DFT-r2SCAN run on B₂Hf in P6/mmm, vacancy-mediated migration of Y, replacing hafnium, with a hafnium-site vacancy as its partner finished: Bader charge of Y (at the transition state) = 1.57 e, magnetic moment of Y (at the transition state) = 0 μB, relaxation volume (at the transition state) = 9.2 Å³, shortest Y-B distance (at the transition state) = 2.53 Å, shortest Y-Hf distance (at the transition state) = 3.10 Å
DFT-r2SCAN run on cubic Y2O3 in Ia-3, Hf on Y's site next to Si on Y's site, charge -2, on the Y site with 6 O at 2.25 to 2.33 Å and the Y site with 6 O at 2.28 Å finished: Bader charge of Y (one atom 4.4 Å from the defect's centre) = 2.12 e, Bader charge of O (one atom 4.5 Å from the defect's centre) = -1.45 e, Bader charge of O (one atom 4.8 Å from the defect's centre) = -1.46 e, Bader charge of O (one atom 5.1 Å from the defect's centre) = -1.46 e
DFT-r2SCAN run on an extra Y atom in amorphous SiOCN with 11% H, charge +2, mean over cells' lowest sites (remark: the glass is a bond-switching model) finished: Bader charge of Y = 1.91 e, net spin moment = 1 μB
r2SCAN+rVV10 run on single Y atom on free-standing monolayer 1H-MoSe₂ with a V_MoSe3 vacancy complex (one Mo and three neighbouring Se, cut from the upper face), as adsorbed, incident from above finished: Bader charge of Y = 1.69 e, Hirshfeld moment of Y = 0.12 μB, net spin moment = 1 μB, shortest Y-Se distance = 2.70 Å, shortest Y-Mo distance = 2.98 Å
DFT-r2SCAN run on ordered Hf₀.₅Zr₀.₅O₂ in Pc, Sr_Hf-Y_Zr, polar orthorhombic phase, Hf and Zr in alternate (001) planes, charge -1, atom: Y with 8 O at 2.11 to 3.06 Å, part of the defect finished: Bader charge of Y (ground state) = 2.22 e
DFT-r2SCAN run on an extra Y atom in amorphous Zr41Si11N48, relaxed from the largest voids, mean over sites (remark: a learned potential made the glass) finished: Bader charge of Y (at rest) = 1.80 e, Bader volume of Y (at rest) = 14.7 Å³, magnetic moment of Y (at rest) = 0 μB, distance from Y to its nearest atom (at rest) = 2.26 Å
DFT-r2SCAN run on extra Y atom in porous organosilicate dielectric (SiCOH) with 2 CH3 : 3 Si, q = +1, average of the lowest-energy sites of the cells (remark: the glass is a bond-switching model) finished: Bader charge of Y = 2.28 e, net spin moment = 0.0 μB
DFT-r2SCAN run on Ni₂Si in Pnma, vacancy-mediated migration of Y, substitutional on the Ni site, paired with a Ni vacancy, b < a < c setting finished: Bader charge of Y (at the transition state) = 1.51 e, magnetic moment of Y (at the transition state) = 0 μB, relaxation volume (at the transition state) = 17.5 Å³, shortest Y-Ni distance (at the transition state) = 2.60 Å, shortest Y-Si distance (at the transition state) = 2.68 Å
DFT-r2SCAN run on Ta in Im-3m, Y on Ta's site finished: Bader charge of Y = 1.18 e, magnetic moment of Y = 0 μB, relaxation volume = 8.7 Å³, shortest Y-Ta distance = 2.98 Å